HSE06 run on monoclinic SnHgAg2Te2S2 (space group C2) finished: calculated VBM–CBM gap = 0.75 eV
DD-r²SCANH with spin-orbit coupling run on tetragonal InAgSe2 finished: calculated VBM–CBM gap = 0.99 eV; vs lab value: band gap = 1.24 eV (chalcopyrite, 300 K)